First-principles data

According to PBEsol, a (110) slab of Fe<sub>3</sub>MnNi (No. 107) (9.8 Å thick) (remark: doubtful) has a surface energy per unit area of 2.55 J m-2.
At the r2SCAN level, a (100) slab of CoLaSb<sub>2</sub> (No. 129) (4.3 Å thick) shows a CBM depth below vacuum of 4.21 eV.
According to HSE12s, a neutral missing calcium atom (next to 7 Au, 4 Ca and 5 Si) in Au<sub>5</sub>Ca<sub>4</sub>Si<sub>3</sub> (No. 8) (simulation box of 36 atoms) (remark: doubtful: the average over energy may be far from the value at the Fermi level itself, and can even change the other way) has a N(E) within ~0.4 eV of E<sub>F</sub> of 0.277 states/eV per atom.
According to HISS, Al substituting for In in In2Ga4As3Sb3 (P31m) (1 in 6) has a calculated widest gap in the density of states around E<sub>F</sub> of 0.699 eV and a calculated energy gap between occupied and unoccupied states of 0.699 eV.